We ran PET-OMat-S (machine-learned potential) on AuInSn (Ima2) and found that its formation enthalpy is -0.14 eV per atom. We ran LDA (VWN) on LuPd2Ag (P4/mmm) (on the lattice of ScPd2Ag) and found that its near-Fermi-level density of states (DOS, window half-width ≈ 0.2 eV) is 0.445 states/eV per atom and its average electron speed at the Fermi level is 2.590 10⁵ m/s. We ran optB88-vdW on LaNi$_{3}$Cu$_{2}$ (P6/mmm) (biaxially strained by +2.4% in the (0001) plane) and found that its atomic volume is 15.6 Å^3/atom. When Au$_{2}$CuZn (P4/mmm) is calculated with r2SCAN meta-GGA, the near-Fermi-level density of states (DOS, window half-width ≈ 0.2 eV) is 0.264 states/eV per atom. We ran MACE-MPA-0 (machine-learned potential) on AgHg$_{2}$GaTe$_{4}$ (I$\bar{4}$2m) and found that its B$_{0}$ is 35 GPa. We ran PET-MAD-S 1.6 (machine-learned potential) on Ba$_{2}$AuP (Fm$\bar{3}$m) and found that its min. optical phonon freq. at Γ (imag. as negative) is 66.14 cm^-1. When NiCo3GeSi3 (R3) is calculated with r2SCAN meta-GGA, the atomic volume is 11.0 Å^3/atom. We ran r²SCAN+D4 on CdHgZn$_{2}$Te$_{4}$ (P$\bar{4}$m2) and found that its hole conductivity effective mass (directional harmonic mean) is 0.163 m₀.